DFT results

formula, case, functional, remark, core-level Zr 3d5/2 binding-energy shift (relative to Zr bonded to 3 N and 5 C in gaseous ZrCp(NMe2)3) [eV]
hydroxylated monoclinic ZrO2(-111) surface (4.5 bridging OH/nm²), "Zr atom (in C7H12NZr; bonded to H, N and 5 C, and to 2 O of the surface) of the adsorbed product of the step O-Zr(C5H5)(NMe2)2* → O-ZrH(C5H5)(NMe2)* + MeN=CH2 (earlier: ZrCp(NMe2)3 binds at O-H and loses NMe2 as HNMe2), surface coverage 0.75 nm⁻²", HSE06 ΔSCF on r2SCAN+rVV10 geometries, not checked against measurements; the product may have lower forms; less sure for a transition metal in a compound, -0.05